DFT-r2SCAN gives HfCoIn (Cmcm) a Re(ε) at 633 nm of 2.7 and an imaginary permittivity ε″ at 633 nm of 22.
DFT-r2SCAN gives Ca3Ba2Si7 (P-62m, hexagonal) a Re(ε) at 633 nm of 8.9 and an imaginary permittivity ε″ at 633 nm of 7.7.